First-principles data

Fddd TiGe2(111) on R-3m NaN3(11-20), fit 2; r²SCAN+rVV10 (remark: this method failed a lab check: work of separation); interfacial work of separation 0.316 J/m²
ferroelectric orthorhombic HfO2(110) on tetragonal CuGaS2(110); r²SCAN+rVV10; interfacial work of separation 1.43 J/m²; shortest interfacial contact distance 1.87 Å; interfacial dipole energy -1.35 eV